First-principles data

Compound & Method & Remark & Result \\
\hline
Ta on Se's site in free-standing monolayer 2H-WSe2 & HSE06 hybrid DFT & a lower bound, as the guest's own compounds aren't counted; not checked against measurements & neutral defect formation energy (W-rich, Ta from bcc Ta) 4.05 eV; neutral defect formation energy (Se-rich, Ta from bcc Ta) 5.02 eV \\
free-standing 2H-MoS$_2$ ML with Sn at one Mo site and an H atom adsorbed beside it & rev-vdW-DF2 & a lower bound, as the guest's own compounds aren't counted; not checked against measurements & neutral formation energy under Mo-rich conditions, with Sn from α-Sn and H from H$_2$ gas 5.36 eV; neutral formation energy under S-rich conditions, with Sn from α-Sn and H from H$_2$ gas 2.69 eV \\